formula & symmetry & case & method & remark & result \\
\hline
CaAl2Si6O16 & P1 & - & DFT (r2SCAN) & - & shear modulus 36 GPa; Young's modulus 90 GPa \\
Pd1 Y3 & Pnma & - & DFT (r2SCAN) & - & magnetic moment 0.18 μB per atom \\
Ge1 Si1 Ti1 & Cmcm & (010) surface & RPBE & on (010), O next to Ge and Ti, H to Ti & energy of H2O's fragments side by side in RPBE 0.30 eV \\
Na2AgIn3 & Pmm2 & (100) surface & RPBE & relaxed again to an a axis 6% longer than its try's & adsorption energy of N by RPBE 1.15 eV \\